When a Hf atom (in Cl2Hf; bonded to 2 Cl, and to 5 Ti of the surface) of reacted HfCl4 (split into Cl2Hf (on Ti) and 2 × Cl (on Ti)) on bare Ti(0001) (coverage 0.84 per nm²) is calculated with r²SCAN+rVV10 (remark: other products may be lower), the bond length Hf-Cl is 2.51 Å, the shortest bond length Hf-Ti (to the surface) is 2.48 Å, the longest bond length Hf-Ti (to the surface) is 3.29 Å and the height above the adsorbate-free surface's top heavy atom is 1.9 Å.